Relaxed structures from a DFT study of F on C's site at the threading edge (a-type) dislocation in SiC (P63mc)

They can include metastable forms and reference structures, such as a clean host or a free molecule. Learned potentials proposed many of the starting structures, and made any amorphous part.

The defect in the dipole's cell (C239FSi240, net moment 1 μB), relaxed in r2SCAN:
480
Lattice="13.9724 -16.1839 0.0157 16.7774 16.1839 -0.0009 0 0 10.0766" pbc="T T T"
Si 19.752 -5.718 0.014
Si 3.008 -3.276 0.005
Si 8.898 -3.33 0.008
Si 11.845 -3.198 0.008
Si 24.582 -3.05 0.015
Si 18.023 -3.044 0.012
Si 21.309 -2.873 0.015
Si 9.937 -0.52 0.005
Si 15.999 -0.385 0.01
Si 26.521 -0.409 0.012
Si 23.386 -0.308 0.029
Si 4.055 2.113 0.01
Si 7.649 2.105 0.022
Si 21.187 5.184 0.008
Si 16.815 13.041 0
Si 4.801 -0.776 0.076
Si 7.104 -0.8 0.11
Si 19.099 -0.272 0.082
C 5.953 -3.481 1.848
C 14.852 -13.966 1.898
C 10.428 -11.256 1.888
C 13.498 -11.276 1.897
C 16.633 -11.307 1.907
C 8.992 -8.607 1.883
C 12.035 -8.609 1.892
C 15.116 -8.587 1.899
C 18.236 -8.55 1.906
C 21.333 -8.52 1.91
C 7.48 -6.018 1.875
C 10.496 -5.968 1.887
C 13.523 -5.907 1.895
C 16.611 -5.84 1.898
C 19.761 -5.691 1.913
C 22.891 -5.715 1.908
C 8.897 -3.364 1.884
C 3.021 -3.274 1.887
C 11.839 -3.226 1.896
C 14.868 -3.167 1.899
C 24.631 -3.072 1.909
C 17.993 -3.046 1.905
C 21.373 -2.822 1.909
C 7.277 -0.755 1.938
C 4.669 -0.689 1.925
C 1.84 -0.496 1.873
C 10.014 -0.541 1.884
C 12.94 -0.456 1.887
C 15.923 -0.397 1.891
C 26.572 -0.416 1.898
C 29.608 -0.447 1.896
C 23.543 -0.32 1.897
C 18.855 -0.146 1.879
C 4.115 2.097 1.896
C 7.51 2.063 1.905
C 10.776 2.22 1.893
C 28.521 2.248 1.892
C 13.877 2.297 1.883
C 25.498 2.303 1.886
C 16.849 2.396 1.872
C 22.556 2.432 1.852
C 19.764 2.509 1.863
C 5.823 4.825 1.893
C 8.978 4.897 1.9
C 12.104 4.979 1.891
C 15.162 5.032 1.882
C 24.182 5.001 1.88
C 18.176 5.074 1.88
C 21.184 5.113 1.88
C 22.721 7.634 1.877
C 10.468 7.688 1.893
C 13.567 7.697 1.887
C 16.62 7.701 1.883
C 19.655 7.676 1.879
C 21.199 10.204 1.874
C 18.18 10.319 1.882
C 12.06 10.388 1.888
C 15.144 10.368 1.885
C 16.823 13.025 1.886
C 13.775 13.057 1.888
Si 21.099 1.277 2.101
Si 13.22 -14.863 2.525
Si 11.925 -12.164 2.523
Si 15.025 -12.182 2.522
Si 10.5 -9.496 2.523
Si 13.567 -9.494 2.525
Si 16.676 -9.484 2.525
Si 19.792 -9.493 2.525
Si 8.996 -6.868 2.522
Si 5.946 -6.829 2.52
Si 12.026 -6.839 2.524
Si 15.093 -6.783 2.525
Si 18.216 -6.688 2.528
Si 21.322 -6.646 2.531
Si 4.447 -4.259 2.514
Si 7.45 -4.3 2.515
Si 10.412 -4.213 2.521
Si 13.401 -4.12 2.524
Si 16.497 -4.029 2.527
Si 26.143 -4.008 2.534
Si 22.953 -3.866 2.546
Si 19.714 -3.781 2.545
Si 5.966 -1.781 2.51
Si 8.713 -1.615 2.521
Si 3.189 -1.511 2.532
Si 11.549 -1.437 2.52
Si 14.522 -1.377 2.518
Si 28.028 -1.351 2.53
Si 17.607 -1.252 2.517
Si 24.959 -1.303 2.536
Si 5.733 0.964 2.467
Si 9.288 1.186 2.504
Si 2.38 1.253 2.503
Si 12.435 1.319 2.511
Si 26.935 1.349 2.522
Si 15.467 1.377 2.508
Si 23.938 1.436 2.503
Si 18.381 1.502 2.48
Si 4.217 3.918 2.499
Si 7.424 3.903 2.5
Si 10.593 4.025 2.509
Si 13.682 4.086 2.512
Si 16.697 4.145 2.51
Si 25.653 4.066 2.517
Si 19.704 4.228 2.506
Si 22.639 4.168 2.498
Si 8.927 6.738 2.515
Si 24.228 6.745 2.517
Si 12.033 6.784 2.516
Si 15.101 6.803 2.516
Si 18.136 6.819 2.516
Si 21.182 6.831 2.52
Si 19.666 9.403 2.52
Si 10.473 9.516 2.518
Si 13.587 9.482 2.517
Si 16.643 9.459 2.519
Si 15.263 12.14 2.518
Si 18.269 12.07 2.52
Si 17.073 14.801 2.515
Si 21.855 -0.996 2.64
C 5.951 -1.869 4.327
C 13.258 -14.868 4.425
C 11.942 -12.173 4.419
C 15.039 -12.186 4.423
C 10.505 -9.507 4.414
C 13.573 -9.502 4.421
C 16.679 -9.489 4.428
C 19.794 -9.51 4.434
C 8.998 -6.879 4.405
C 12.023 -6.853 4.415
C 5.943 -6.837 4.401
C 15.086 -6.793 4.425
C 18.216 -6.7 4.435
C 21.325 -6.666 4.438
C 4.441 -4.286 4.387
C 7.45 -4.331 4.391
C 10.407 -4.241 4.405
C 13.377 -4.137 4.419
C 16.474 -4.045 4.43
C 26.166 -4.011 4.435
C 19.722 -3.79 4.447
C 8.74 -1.694 4.4
C 3.231 -1.533 4.406
C 11.509 -1.465 4.415
C 14.472 -1.398 4.414
C 28.073 -1.36 4.425
C 17.509 -1.294 4.412
C 24.994 -1.292 4.43
C 21.922 -1.164 4.436
C 5.665 1.048 4.414
C 9.262 1.182 4.422
C 2.412 1.257 4.415
C 12.39 1.309 4.417
C 26.961 1.341 4.417
C 15.436 1.363 4.411
C 23.91 1.426 4.402
C 18.398 1.545 4.393
C 4.218 3.926 4.41
C 7.414 3.876 4.414
C 10.58 4.012 4.414
C 13.666 4.071 4.413
C 16.686 4.143 4.408
C 25.661 4.056 4.414
C 22.657 4.205 4.393
C 19.689 4.257 4.396
C 8.922 6.721 4.418
C 12.032 6.769 4.416
C 15.098 6.795 4.411
C 18.13 6.822 4.402
C 21.18 6.832 4.399
C 24.232 6.751 4.404
C 19.663 9.394 4.398
C 10.484 9.493 4.422
C 13.597 9.475 4.415
C 16.65 9.454 4.406
C 15.288 12.132 4.41
C 18.287 12.06 4.4
C 17.121 14.785 4.411
C 22.975 -3.924 4.453
F 21.16 1.873 4.613
Si 14.88 -13.971 5.046
Si 10.445 -11.265 5.045
Si 13.514 -11.283 5.043
Si 16.64 -11.311 5.039
Si 9.001 -8.607 5.042
Si 12.041 -8.616 5.043
Si 15.118 -8.592 5.043
Si 18.238 -8.559 5.044
Si 21.332 -8.532 5.046
Si 7.478 -6.032 5.041
Si 10.494 -5.982 5.042
Si 13.515 -5.916 5.043
Si 16.604 -5.845 5.045
Si 19.76 -5.701 5.043
Si 22.906 -5.744 5.05
Si 5.95 -3.523 5.045
Si 8.889 -3.418 5.047
Si 3.046 -3.286 5.034
Si 11.813 -3.241 5.041
Si 14.838 -3.174 5.041
Si 24.646 -3.071 5.048
Si 17.97 -3.044 5.044
Si 4.785 -0.705 5
Si 12.888 -0.474 5.046
Si 15.89 -0.421 5.039
Si 23.486 -0.363 5.036
Si 26.608 -0.433 5.048
Si 18.87 -0.191 5.005
Si 7.505 2.024 5.038
Si 4.114 2.112 5.021
Si 10.755 2.212 5.037
Si 28.549 2.238 5.046
Si 13.854 2.277 5.039
Si 25.519 2.287 5.046
Si 16.828 2.377 5.045
Si 5.822 4.814 5.03
Si 8.97 4.874 5.027
Si 12.094 4.964 5.033
Si 15.147 5.02 5.037
Si 24.212 5.027 5.04
Si 18.141 5.096 5.04
Si 21.182 5.127 5.043
Si 22.72 7.635 5.041
Si 10.47 7.67 5.033
Si 13.564 7.689 5.036
Si 16.613 7.702 5.037
Si 19.65 7.678 5.039
Si 21.196 10.196 5.039
Si 18.187 10.316 5.036
Si 12.069 10.384 5.036
Si 15.154 10.365 5.036
Si 16.853 13.018 5.035
Si 13.805 13.053 5.034
Si 21.429 -2.857 5.053
Si 7.255 -1.011 5.094
Si 9.951 -0.56 5.063
Si 1.916 -0.505 5.056
Si 29.663 -0.457 5.053
Si 19.618 2.615 5.113
Si 22.721 2.556 5.109
C 14.869 -13.967 6.94
C 10.438 -11.252 6.93
C 13.505 -11.272 6.933
C 16.63 -11.303 6.935
C 9.003 -8.584 6.922
C 12.038 -8.599 6.93
C 15.115 -8.585 6.936
C 18.236 -8.566 6.944
C 21.334 -8.535 6.946
C 7.483 -6.002 6.915
C 10.49 -5.949 6.924
C 13.516 -5.899 6.933
C 16.609 -5.845 6.942
C 19.752 -5.723 6.946
C 5.951 -3.501 6.906
C 3.04 -3.284 6.903
C 8.865 -3.35 6.913
C 11.807 -3.219 6.926
C 14.85 -3.166 6.933
C 17.99 -3.066 6.943
C 24.607 -3.06 6.948
C 5.128 -0.785 6.875
C 6.766 -0.807 6.888
C 2.039 -0.51 6.938
C 9.795 -0.546 6.94
C 12.854 -0.465 6.932
C 29.687 -0.453 6.941
C 15.885 -0.415 6.924
C 26.615 -0.421 6.938
C 18.898 -0.311 6.908
C 23.571 -0.335 6.923
C 4.111 2.116 6.924
C 7.585 2.095 6.935
C 10.794 2.232 6.932
C 28.544 2.244 6.934
C 13.875 2.291 6.928
C 25.517 2.297 6.928
C 16.871 2.355 6.925
C 22.623 2.534 6.915
C 19.756 2.562 6.919
C 5.832 4.805 6.931
C 8.995 4.908 6.923
C 12.111 4.987 6.925
C 15.168 5.027 6.924
C 24.204 5.047 6.919
C 18.166 5.105 6.917
C 21.185 5.167 6.905
C 10.471 7.689 6.929
C 13.57 7.703 6.926
C 16.618 7.717 6.92
C 19.649 7.703 6.913
C 22.724 7.665 6.915
C 21.196 10.218 6.912
C 18.184 10.332 6.915
C 12.058 10.399 6.931
C 15.15 10.38 6.924
C 16.851 13.029 6.919
C 13.786 13.064 6.924
C 22.882 -5.723 6.953
C 21.316 -2.853 6.962
Si 4.576 -2.494 7.545
Si 16.526 -13.106 7.568
Si 13.361 -13.049 7.566
Si 11.992 -10.37 7.564
Si 15.085 -10.387 7.564
Si 18.231 -10.42 7.566
Si 8.967 -10.317 7.565
Si 7.49 -7.714 7.563
Si 10.521 -7.704 7.563
Si 13.566 -7.689 7.563
Si 16.661 -7.663 7.565
Si 19.778 -7.592 7.566
Si 22.877 -7.573 7.571
Si 5.956 -5.183 7.563
Si 8.96 -5.095 7.566
Si 11.964 -5.003 7.562
Si 15.019 -4.962 7.562
Si 18.129 -4.875 7.563
Si 24.491 -4.859 7.568
Si 21.312 -4.748 7.57
Si 7.338 -2.543 7.568
Si 10.24 -2.327 7.563
Si 13.249 -2.255 7.561
Si 16.319 -2.196 7.562
Si 26.261 -2.195 7.568
Si 19.495 -2.057 7.562
Si 23.078 -2.083 7.573
Si 3.758 0.343 7.566
Si 8.082 0.34 7.585
Si 0.566 0.445 7.559
Si 11.225 0.454 7.567
Si 14.284 0.508 7.563
Si 25.17 0.526 7.568
Si 28.218 0.475 7.57
Si 17.285 0.573 7.56
Si 20.099 0.85 7.565
Si 22.326 0.812 7.552
Si 5.842 2.935 7.568
Si 9.126 3.099 7.556
Si 12.279 3.194 7.557
Si 15.319 3.248 7.56
Si 27.078 3.168 7.565
Si 24.143 3.321 7.572
Si 18.24 3.376 7.572
Si 21.194 3.483 7.569
Si 7.39 5.787 7.553
Si 10.521 5.869 7.553
Si 13.616 5.916 7.556
Si 16.642 5.967 7.56
Si 19.657 5.992 7.563
Si 22.719 5.957 7.565
Si 21.189 8.509 7.56
Si 12.022 8.6 7.555
Si 15.1 8.609 7.556
Si 18.142 8.59 7.557
Si 19.728 11.157 7.556
Si 13.637 11.285 7.554
Si 16.705 11.26 7.555
Si 18.425 13.9 7.554
Si 15.385 13.958 7.553
C 8.952 -10.314 9.447
C 7.491 -7.702 9.442
C 5.959 -5.155 9.434
C 8.976 -5.079 9.449
C 4.519 -2.481 9.427
C 7.394 -2.503 9.435
C 3.567 0.371 9.433
C 8.276 0.379 9.441
C 11.331 0.479 9.448
C 17.416 0.614 9.433
C 22.05 0.84 9.446
C 15.361 3.271 9.443
C 24.105 3.32 9.433
C 18.291 3.381 9.433
C 21.201 3.517 9.422
C 16.66 5.971 9.445
C 19.665 6.002 9.439
C 22.72 5.966 9.439
C 21.195 8.517 9.44
C 15.101 8.616 9.449
C 18.142 8.595 9.444
C 19.715 11.161 9.445
C 16.691 11.269 9.449
C 18.375 13.912 9.445
C 15.339 13.967 9.448
C 14.441 -15.724 9.458
C 16.496 -13.097 9.471
C 13.323 -13.039 9.461
C 11.976 -10.362 9.456
C 15.072 -10.38 9.465
C 18.23 -10.422 9.473
C 10.52 -7.697 9.452
C 13.566 -7.679 9.46
C 16.663 -7.659 9.467
C 19.776 -7.584 9.474
C 22.878 -7.567 9.475
C 11.978 -4.988 9.457
C 15.035 -4.949 9.461
C 18.141 -4.867 9.467
C 24.481 -4.852 9.47
C 21.311 -4.748 9.481
C 10.29 -2.303 9.452
C 13.298 -2.237 9.458
C 16.37 -2.18 9.464
C 26.218 -2.185 9.468
C 19.555 -2.052 9.485
C 23.037 -2.08 9.477
C 14.371 0.532 9.451
C 28.139 0.489 9.46
C 25.052 0.552 9.458
C 20.402 0.87 9.461
C 5.845 2.893 9.466
C 9.156 3.116 9.464
C 12.317 3.212 9.454
C 27.04 3.181 9.451
C 7.391 5.788 9.46
C 10.533 5.881 9.458
C 13.631 5.929 9.45
C 12.023 8.608 9.454
C 13.622 11.293 9.451
Si 14.822 -13.961 10.085
Si 13.487 -11.264 10.083
Si 16.616 -11.297 10.086
Si 10.423 -11.241 10.081
Si 8.997 -8.575 10.081
Si 12.035 -8.59 10.082
Si 15.113 -8.576 10.082
Si 18.236 -8.558 10.084
Si 21.333 -8.524 10.088
Si 7.483 -5.979 10.08
Si 10.501 -5.939 10.081
Si 13.529 -5.884 10.081
Si 16.621 -5.83 10.081
Si 22.879 -5.715 10.087
Si 5.951 -3.437 10.063
Si 14.889 -3.143 10.084
Si 1.909 -0.497 10.068
Si 12.947 -0.445 10.081
Si 29.606 -0.443 10.087
Si 10.847 2.246 10.078
Si 13.928 2.305 10.073
Si 25.476 2.306 10.081
Si 28.499 2.252 10.082
Si 16.918 2.363 10.07
Si 22.58 2.526 10.058
Si 19.807 2.558 10.057
Si 5.832 4.807 10.07
Si 9.009 4.922 10.077
Si 12.129 4.999 10.074
Si 15.184 5.038 10.073
Si 24.19 5.048 10.081
Si 18.185 5.11 10.08
Si 10.474 7.7 10.073
Si 13.572 7.712 10.073
Si 16.621 7.722 10.076
Si 19.653 7.717 10.079
Si 22.728 7.677 10.079
Si 21.201 10.24 10.078
Si 18.173 10.337 10.077
Si 12.048 10.408 10.072
Si 15.138 10.388 10.074
Si 13.753 13.075 10.075

The defect in the dipole's cell (C239FSi240, net moment 1 μB), relaxed in r2SCAN:
480
Lattice="13.9724 -16.1839 0.0157 16.7774 16.1839 -0.0009 0 0 10.0766" pbc="T T T"
Si 21.331 -8.526 0.014
Si 19.744 -5.725 0.019
Si 22.879 -5.712 0.016
Si 3.008 -3.279 0.004
Si 8.896 -3.331 0.01
Si 11.842 -3.196 0.01
Si 14.885 -3.142 0.012
Si 18.021 -3.042 0.017
Si 9.935 -0.519 0.008
Si 12.946 -0.44 0.01
Si 16.003 -0.379 0.019
Si 4.06 2.111 0.009
Si 7.65 2.105 0.024
Si 10.846 2.25 0.005
Si 19.828 2.538 0.013
Si 22.57 2.514 0.009
Si 9.009 4.924 0.003
Si 18.192 5.102 0.007
Si 21.189 5.17 0.011
Si 4.802 -0.779 0.076
Si 7.103 -0.801 0.111
Si 19.126 -0.251 0.104
C 5.952 -3.482 1.848
C 23.609 -0.296 1.846
C 14.865 -13.964 1.893
C 13.509 -11.271 1.892
C 16.639 -11.308 1.905
C 10.445 -11.244 1.879
C 8.996 -8.602 1.881
C 12.041 -8.602 1.889
C 15.118 -8.586 1.9
C 18.235 -8.554 1.907
C 21.331 -8.518 1.912
C 7.479 -6.018 1.875
C 10.496 -5.964 1.887
C 13.523 -5.904 1.896
C 16.608 -5.841 1.904
C 19.756 -5.696 1.916
C 22.885 -5.701 1.914
C 8.894 -3.361 1.886
C 3.021 -3.276 1.885
C 11.837 -3.223 1.898
C 14.866 -3.166 1.903
C 17.99 -3.051 1.917
C 24.632 -3.067 1.896
C 21.396 -2.787 1.927
C 7.275 -0.751 1.941
C 4.67 -0.691 1.925
C 1.845 -0.496 1.87
C 10.013 -0.539 1.887
C 12.938 -0.453 1.894
C 15.921 -0.397 1.901
C 26.595 -0.404 1.876
C 29.619 -0.443 1.887
C 18.855 -0.152 1.905
C 4.123 2.095 1.894
C 7.513 2.065 1.906
C 10.772 2.224 1.896
C 13.87 2.303 1.888
C 25.542 2.323 1.855
C 28.545 2.257 1.88
C 16.842 2.397 1.871
C 22.591 2.443 1.878
C 19.775 2.497 1.877
C 5.825 4.825 1.894
C 8.977 4.901 1.903
C 12.099 4.986 1.894
C 15.157 5.037 1.885
C 24.194 5.01 1.875
C 18.173 5.075 1.882
C 21.186 5.104 1.881
C 22.721 7.631 1.877
C 10.463 7.697 1.895
C 13.563 7.702 1.887
C 16.618 7.702 1.884
C 19.654 7.673 1.879
C 21.198 10.203 1.873
C 18.179 10.317 1.881
C 12.057 10.394 1.884
C 15.142 10.371 1.883
C 16.823 13.025 1.883
C 13.775 13.062 1.881
Si 21.869 -0.82 2.399
Si 13.236 -14.858 2.517
Si 11.936 -12.155 2.516
Si 15.031 -12.181 2.519
Si 10.504 -9.488 2.519
Si 13.568 -9.491 2.523
Si 16.673 -9.489 2.526
Si 19.791 -9.497 2.527
Si 8.995 -6.867 2.522
Si 5.944 -6.836 2.521
Si 12.024 -6.836 2.524
Si 15.087 -6.784 2.527
Si 18.205 -6.701 2.53
Si 21.319 -6.649 2.532
Si 4.446 -4.263 2.514
Si 7.448 -4.303 2.515
Si 10.409 -4.212 2.523
Si 13.396 -4.118 2.527
Si 16.487 -4.032 2.531
Si 26.144 -4.004 2.524
Si 19.694 -3.802 2.546
Si 22.948 -3.841 2.53
Si 5.966 -1.784 2.511
Si 8.71 -1.614 2.523
Si 3.191 -1.515 2.53
Si 11.547 -1.435 2.523
Si 14.52 -1.375 2.52
Si 24.995 -1.294 2.49
Si 28.043 -1.345 2.514
Si 17.606 -1.249 2.516
Si 5.743 0.957 2.466
Si 9.286 1.188 2.507
Si 2.39 1.252 2.5
Si 12.43 1.325 2.516
Si 15.462 1.388 2.514
Si 26.963 1.367 2.507
Si 18.382 1.511 2.49
Si 23.996 1.481 2.484
Si 4.22 3.915 2.499
Si 7.425 3.903 2.502
Si 10.592 4.029 2.513
Si 13.679 4.093 2.517
Si 25.669 4.085 2.507
Si 16.698 4.15 2.513
Si 19.7 4.219 2.527
Si 22.656 4.178 2.523
Si 8.927 6.74 2.517
Si 24.23 6.746 2.518
Si 12.031 6.791 2.518
Si 15.101 6.806 2.518
Si 18.137 6.814 2.521
Si 21.182 6.818 2.523
Si 19.666 9.396 2.52
Si 10.47 9.526 2.516
Si 13.587 9.485 2.515
Si 16.644 9.457 2.518
Si 15.264 12.141 2.513
Si 18.27 12.066 2.518
Si 17.08 14.801 2.509
Si 21.147 1.478 2.621
C 5.952 -1.872 4.327
C 13.28 -14.864 4.417
C 11.955 -12.163 4.412
C 15.045 -12.187 4.419
C 10.514 -9.492 4.41
C 13.575 -9.498 4.418
C 16.674 -9.499 4.428
C 19.791 -9.514 4.436
C 8.998 -6.877 4.405
C 5.941 -6.842 4.401
C 12.023 -6.847 4.415
C 15.08 -6.793 4.427
C 18.191 -6.736 4.438
C 21.315 -6.674 4.441
C 4.44 -4.29 4.386
C 7.449 -4.332 4.391
C 10.405 -4.239 4.406
C 13.373 -4.134 4.421
C 16.462 -4.047 4.435
C 26.148 -4.001 4.426
C 22.914 -3.857 4.448
C 8.741 -1.694 4.402
C 3.234 -1.536 4.404
C 11.511 -1.463 4.418
C 14.48 -1.4 4.418
C 28.085 -1.357 4.41
C 17.563 -1.299 4.415
C 25.021 -1.297 4.386
C 5.673 1.048 4.414
C 9.256 1.183 4.424
C 2.423 1.255 4.412
C 12.374 1.313 4.422
C 15.399 1.377 4.42
C 27.003 1.361 4.405
C 21.128 1.544 4.447
C 24.046 1.514 4.376
C 18.295 1.586 4.4
C 4.222 3.923 4.41
C 7.414 3.875 4.416
C 10.575 4.015 4.417
C 13.655 4.081 4.417
C 25.689 4.089 4.402
C 16.669 4.157 4.411
C 19.672 4.245 4.405
C 22.667 4.191 4.401
C 8.92 6.722 4.421
C 24.235 6.748 4.404
C 12.022 6.782 4.418
C 15.09 6.805 4.413
C 18.124 6.819 4.405
C 21.178 6.821 4.401
C 19.661 9.39 4.398
C 10.467 9.517 4.422
C 13.588 9.484 4.413
C 16.645 9.456 4.406
C 15.282 12.134 4.405
C 18.285 12.058 4.398
C 17.127 14.784 4.405
C 19.656 -3.917 4.458
F 21.021 -1.569 4.601
Si 14.893 -13.971 5.041
Si 13.52 -11.279 5.039
Si 16.641 -11.318 5.038
Si 10.457 -11.246 5.037
Si 8.998 -8.608 5.04
Si 12.042 -8.609 5.041
Si 15.116 -8.595 5.043
Si 18.226 -8.582 5.048
Si 7.475 -6.037 5.041
Si 10.49 -5.981 5.043
Si 13.51 -5.913 5.045
Si 5.948 -3.528 5.046
Si 8.885 -3.42 5.049
Si 3.046 -3.291 5.033
Si 11.808 -3.24 5.044
Si 14.829 -3.174 5.048
Si 24.64 -3.049 5.046
Si 4.787 -0.709 5
Si 29.677 -0.45 5.046
Si 26.648 -0.403 5.032
Si 23.696 -0.179 4.986
Si 7.501 2.02 5.038
Si 4.12 2.107 5.019
Si 10.746 2.214 5.041
Si 28.576 2.249 5.037
Si 13.831 2.288 5.045
Si 25.571 2.34 5.033
Si 22.582 2.437 5.027
Si 19.745 2.507 5.044
Si 5.823 4.808 5.031
Si 8.968 4.873 5.029
Si 12.087 4.972 5.036
Si 15.141 5.031 5.04
Si 24.199 5.01 5.036
Si 18.155 5.08 5.041
Si 21.179 5.095 5.032
Si 22.717 7.624 5.039
Si 10.462 7.678 5.035
Si 13.561 7.697 5.037
Si 16.614 7.701 5.038
Si 19.651 7.666 5.038
Si 21.195 10.188 5.039
Si 18.188 10.311 5.035
Si 12.064 10.394 5.035
Si 15.153 10.367 5.034
Si 16.854 13.017 5.032
Si 13.803 13.061 5.026
Si 21.33 -8.544 5.05
Si 16.592 -5.854 5.051
Si 19.72 -5.777 5.052
Si 22.886 -5.739 5.054
Si 17.949 -3.067 5.062
Si 21.252 -3.115 5.119
Si 7.255 -1.016 5.097
Si 9.949 -0.558 5.066
Si 1.922 -0.507 5.053
Si 12.883 -0.466 5.051
Si 15.864 -0.388 5.052
Si 18.714 -0.055 5.067
Si 16.789 2.408 5.056
C 14.878 -13.965 6.936
C 13.512 -11.267 6.929
C 16.633 -11.306 6.934
C 10.449 -11.24 6.922
C 9.006 -8.581 6.92
C 12.041 -8.593 6.928
C 15.116 -8.584 6.936
C 18.232 -8.575 6.947
C 7.482 -6.003 6.915
C 10.49 -5.947 6.924
C 13.515 -5.895 6.935
C 16.604 -5.847 6.947
C 5.95 -3.503 6.907
C 3.039 -3.286 6.902
C 8.863 -3.35 6.915
C 11.805 -3.216 6.928
C 14.846 -3.162 6.938
C 24.604 -3.055 6.935
C 5.129 -0.787 6.874
C 6.765 -0.809 6.89
C 2.043 -0.511 6.935
C 9.795 -0.544 6.943
C 12.854 -0.461 6.936
C 15.888 -0.407 6.933
C 26.617 -0.413 6.917
C 29.692 -0.45 6.932
C 18.922 -0.308 6.887
C 23.542 -0.331 6.851
C 4.116 2.115 6.923
C 7.584 2.095 6.936
C 10.788 2.236 6.936
C 13.866 2.3 6.936
C 25.536 2.318 6.915
C 28.558 2.254 6.924
C 16.856 2.369 6.936
C 22.638 2.539 6.892
C 19.739 2.565 6.913
C 5.832 4.803 6.933
C 8.993 4.909 6.925
C 12.105 4.993 6.928
C 15.161 5.036 6.928
C 18.16 5.107 6.921
C 24.211 5.05 6.915
C 21.184 5.158 6.903
C 10.466 7.695 6.931
C 13.565 7.71 6.927
C 16.615 7.72 6.921
C 19.649 7.699 6.914
C 22.724 7.661 6.914
C 21.196 10.215 6.912
C 18.183 10.33 6.914
C 12.053 10.405 6.928
C 15.147 10.384 6.922
C 16.85 13.03 6.915
C 13.784 13.069 6.916
C 21.331 -8.538 6.95
C 19.74 -5.746 6.957
C 22.873 -5.72 6.955
C 17.98 -3.072 6.953
C 21.284 -2.897 6.971
Si 4.576 -2.497 7.544
Si 23.074 -2.081 7.533
Si 25.184 0.558 7.534
Si 22.319 0.845 7.523
Si 15.388 13.962 7.547
Si 16.532 -13.108 7.566
Si 13.371 -13.044 7.561
Si 11.997 -10.364 7.56
Si 15.088 -10.387 7.562
Si 18.23 -10.428 7.568
Si 8.966 -10.316 7.56
Si 7.487 -7.719 7.561
Si 10.52 -7.703 7.562
Si 13.566 -7.686 7.564
Si 16.658 -7.668 7.568
Si 19.77 -7.609 7.575
Si 22.874 -7.577 7.574
Si 5.954 -5.188 7.562
Si 8.957 -5.097 7.567
Si 11.96 -5.002 7.564
Si 15.013 -4.96 7.567
Si 18.12 -4.886 7.574
Si 24.49 -4.856 7.565
Si 21.299 -4.781 7.598
Si 7.336 -2.546 7.57
Si 10.237 -2.327 7.566
Si 13.243 -2.251 7.566
Si 16.309 -2.192 7.572
Si 26.266 -2.184 7.557
Si 19.474 -2.06 7.57
Si 3.761 0.341 7.564
Si 8.081 0.339 7.586
Si 0.573 0.448 7.554
Si 11.222 0.458 7.571
Si 14.277 0.52 7.573
Si 28.229 0.488 7.558
Si 17.272 0.607 7.576
Si 20.106 0.883 7.56
Si 5.844 2.931 7.569
Si 9.123 3.099 7.559
Si 12.273 3.2 7.563
Si 27.091 3.183 7.556
Si 15.313 3.261 7.57
Si 24.13 3.322 7.556
Si 18.256 3.377 7.572
Si 21.196 3.463 7.556
Si 7.389 5.782 7.556
Si 10.519 5.871 7.556
Si 13.614 5.922 7.559
Si 22.715 5.946 7.56
Si 16.646 5.967 7.562
Si 19.662 5.981 7.561
Si 21.189 8.501 7.559
Si 12.022 8.604 7.555
Si 15.101 8.611 7.556
Si 18.145 8.585 7.557
Si 19.728 11.152 7.555
Si 13.638 11.289 7.551
Si 16.707 11.259 7.553
Si 18.426 13.899 7.552
C 8.956 -10.313 9.442
C 7.49 -7.703 9.441
C 5.959 -5.156 9.434
C 8.974 -5.078 9.45
C 4.519 -2.482 9.427
C 7.393 -2.503 9.437
C 23.035 -2.07 9.443
C 3.571 0.371 9.432
C 8.276 0.381 9.443
C 28.149 0.496 9.447
C 17.425 0.612 9.444
C 25.066 0.561 9.421
C 22.052 0.837 9.427
C 20.409 0.86 9.443
C 27.057 3.193 9.437
C 15.357 3.277 9.449
C 24.1 3.316 9.431
C 18.304 3.374 9.441
C 21.206 3.507 9.424
C 16.661 5.97 9.447
C 19.668 5.998 9.44
C 22.721 5.963 9.437
C 21.195 8.515 9.44
C 15.1 8.618 9.449
C 18.142 8.593 9.444
C 19.714 11.159 9.444
C 13.621 11.297 9.447
C 16.69 11.27 9.447
C 18.376 13.912 9.443
C 15.34 13.97 9.443
C 14.447 -15.722 9.453
C 16.504 -13.097 9.469
C 13.336 -13.033 9.454
C 11.986 -10.355 9.451
C 15.079 -10.377 9.463
C 18.232 -10.424 9.474
C 10.522 -7.695 9.45
C 13.569 -7.675 9.46
C 16.664 -7.658 9.469
C 19.773 -7.589 9.48
C 22.874 -7.562 9.479
C 11.978 -4.985 9.459
C 15.034 -4.946 9.465
C 18.138 -4.867 9.476
C 24.477 -4.847 9.465
C 21.306 -4.748 9.5
C 10.288 -2.301 9.455
C 13.297 -2.234 9.462
C 16.369 -2.178 9.472
C 26.219 -2.179 9.457
C 19.554 -2.05 9.489
C 11.33 0.482 9.452
C 14.372 0.537 9.459
C 5.848 2.893 9.467
C 9.155 3.119 9.466
C 12.313 3.218 9.459
C 7.39 5.79 9.463
C 10.529 5.887 9.461
C 13.627 5.934 9.453
C 12.02 8.613 9.453
Si 14.831 -13.958 10.08
Si 13.493 -11.259 10.079
Si 16.619 -11.298 10.085
Si 10.429 -11.232 10.074
Si 8.996 -8.577 10.079
Si 12.037 -8.586 10.079
Si 15.113 -8.575 10.083
Si 18.233 -8.563 10.086
Si 7.481 -5.983 10.08
Si 10.498 -5.939 10.082
Si 13.526 -5.882 10.083
Si 16.615 -5.832 10.085
Si 5.95 -3.44 10.063
Si 24.581 -3.042 10.072
Si 21.308 -2.854 10.081
Si 1.913 -0.498 10.065
Si 26.532 -0.396 10.066
Si 29.614 -0.438 10.078
Si 23.399 -0.281 10.053
Si 13.928 2.314 10.08
Si 25.487 2.328 10.056
Si 28.511 2.263 10.072
Si 16.926 2.377 10.074
Si 5.833 4.804 10.071
Si 12.128 5.005 10.078
Si 15.186 5.044 10.077
Si 24.189 5.044 10.076
Si 10.474 7.704 10.075
Si 13.573 7.716 10.074
Si 16.624 7.719 10.077
Si 19.655 7.708 10.08
Si 22.727 7.669 10.078
Si 21.2 10.234 10.077
Si 18.175 10.333 10.076
Si 12.049 10.412 10.068
Si 15.14 10.388 10.072
Si 16.816 13.04 10.073
Si 13.755 13.079 10.067
